Computed values

We ran r2SCAN+rVV10 on the band of the symmetric Hf-O stretch of OH bonded to two Hf (mixed with the Hf-O stretch of O bonded to two Hf; one mode per cell) at the reacting site after the step Hf-O-H* + Hf(NMe2)4 → Hf-O-Hf(NMe2)3* + HNMe2 (earlier: HfCl4 binds at O-H and loses Cl as HCl, then H2O replaces the grafted group's Cl with OH, releasing HCl (three times)) on α-cristobalite SiO2(101) with 4.9 single silanols per nm² (1.6 nm² cell) (remark: not checked against measurements; the product may have lower forms; less sure, as it couples to atoms that were held) and found that its IR intensity per cell with the field normal to the surface is 23 km/mol.

When rutile TiO2 with 2 Ti replaced by In and 1 oxygen vacancy in a supercell of 16 formula units (lowest-energy configuration found, relaxed to zero stress, space group P1, ideal rutile axes with a ≤ b, single domain at 0 K and constant strain) is calculated with LDA (remark: the same calculation in r2SCAN+rVV10 missed its lab check; the rutile cell can't hold a distortion that may lower it; undoped rutile TiO2 comes out much too soft), the lowest principal static dielectric constant is 38.7, the intermediate principal static dielectric constant is 76.1 and the ε_static (largest eigenvalue) is 157.

When an ordered monolayer of the aminosilane C10H17NSi (O-H* + R-SiMe2(NMe2) → O-SiMe2R* + HNMe2, R = phenyl) on hydroxylated monoclinic ZrO2(-111), with 4.5 bridging OH per nm² (2.25 molecules per nm², 1 per cell) is calculated with rev-vdW-DF2 (remark: this kind of calculation missed its lab check), the monolayer thickness d between the uppermost atoms of the uncoated substrate and of the molecules, neglecting H is 4.1 angstrom.

When the reaction Hf(CO)2* + 4 F* → Hf vacancy + HfF4(CO)2(g) at a top Hf atom (originally bonded to 6 F; already out on the surface, 6.3 Å from its lattice site) on fluorinated m-HfO2(-111) with 18.3 F/nm² (1.31 nm² cell of a rebuilt version of the surface) is calculated with r2SCAN+rVV10 (remark: not checked against measurements; the surface has many rebuilt forms, and lower ones may exist; the surface is metastable, as it has a lower form), the E_des of the etch product is 2.97 eV.